DFT results

1. TlAl4As3S2 (I41md): r2SCAN+rVV10 V/N 24 Å³/atom
2. MgTa2Pt2Sn (P-4m2): r2SCAN meta-GGA crystal density 12.54 g/cm3, cohesive energy 5.85 eV/atom, total density of states (TDOS) at E_F 0.017 per eV per atom
3. V2MoO8 (Cm): r2SCAN meta-GGA crystal density 3.71 g/cm3, E_compound − E_competing phases 18 meV per atom, cohesive energy 5.73 eV/atom
4. CaBiO2Cl (P21/m): HSE06 hybrid DFT calculated band gap 4.6 eV